Ru(dmbd)(CO)2 adsorbed on Ru(10-15), dmbd: 2,3-dimethylbutadiene by RPBE//rev-vdW-DF2 (remark: the same calculation in rev-vdW-DF2 missed its lab check; a bond is so stretched that an adsorbate may be little more than its pieces) → formation energy (against Ru(s), CH4(g), H2O(g) and H2(g)) 8.00 eV
+2 charge state of the peroxide created when holes self-trap in an amorphous InGaZnO4 model cooled at 270 K/ps, on atoms within a few Å of an O site at the top of the valence band, originally bonded to Zn at 1.84 Å, Ga at 1.89 Å, Zn at 1.92 Å, Fermi level at the conduction band minimum, against the perfect film by r²SCAN (remark: a learned potential made the glass; not checked against measurements, and a related check on crystals missed; one site in one model; the holes would rather be in the valence band) → formation energy (charge +2) 2.87 eV
SiCl adsorbed on Mo(321) by rev-vdW-DF2 (remark: this method missed its lab check; some starts fell apart, so it may be short-lived) → formation energy (against SiH4(g), HCl(g) and H2(g)) -2.83 eV
atomic silicon adsorbed on rhodium (211) by r2SCAN+rVV10//rev-vdW-DF2 (remark: the same calculation in rev-vdW-DF2 missed its lab check; the slab's lower magnetic state isn't used) → formation energy (against SiH4(g) and H2(g)) -2.62 eV